{"formula": "cubic CaF2", "case": "fluorine–hydrogen complex (F_i–H_i), charge state 0, C_3v symmetry", "xc": "PBEsol at r2SCAN's lattice", "H...F separation between the hydrogen of the defect and the closest acceptor it points towards [Å]": 1.295, "F–H bond length at the defect [Å]": 1.022}